Computed values

Q: What does PET-OMat-S (machine-learned potential) give for monoclinic HfTiGeSi3 [C2] (+1.5% shear strain between [001] and [010])?
A: The energy relative to the unstrained cell is 0.763 meV/atom and the shear stress is 1.044 GPa.

Task: estimate the PBEsol result for monoclinic AgCu7O4 [C2/m] (+4.5% biaxial strain in the (001) plane).
Answer: volume 13 Å³ per atom

Task: estimate the r2SCAN result for Zn6SSe2Te3 [P3m1].
Answer: electron effective mass 0.14 electron masses

Q: What does PET-MAD-S 1.6 (machine-learned potential) give for orthorhombic TlGaPAs [Pmm2] (+1% uniaxial strain along [001])?
A: The energy relative to the unstrained cell is 0.465 meV/atom and the uniaxial stress, positive in tension is 0.603 GPa.

Task: estimate the LDA result for rhombohedral Mn2Fe4HgGe [R-3m] (remark: not the ground state; doubtful).
Answer: formation energy 0.1 eV per atom

Task: estimate the HSEsol result for orthorhombic KSnI2Br [Amm2] (at 3 GPa).
Answer: calculated band gap 0.0 eV

Q: What does r2SCAN give for NaCl-type GaAs?
A: The density of states within about 0.2 eV of the Fermi level is 0.529 states/eV per atom, the mean Fermi velocity is 9.379 10⁵ m/s and the energy relative to the zinc blende structure is 418.6 meV/atom.

Q: What does PBE give for trigonal HgS [P3221] (remark: doubtful)?
A: The hole mass (harmonic mean over directions) is 1.453 m_e.